Simulation summary

| formula | space group | method | remark | hole eff. mass (directional harmonic avg.) [m₀] |
|---|---|---|---|---|
| AlScIn2N4 | Pm, monoclinic | GGA-PBEsol | doubtful | 0.386 |
| Li2CaMgP2O8 | P-3 | GGA-PBE | doubtful | 6.240 |